Computed values

Ca2TeCl2 (space group No. 166); HSE06+D3; average volume per atom: 28.2 Å3/atom
quartz-type GaAsO4; r²SCANh; electronic part of the relative permittivity (ε_el): 2.80; frequency of the lowest Γ-point optical mode: 44 1/cm; highest Γ-point phonon frequency including LO–TO splitting: 987 1/cm